Calculated properties

Calculations on Ag1 Al1 Sc1 Zn1 (F$\bar{4}$3m, cubic) with rev-vdW-DF2 yield a N(E) within ~0.4 eV of E$_F$ of 0.326 states/eV per atom.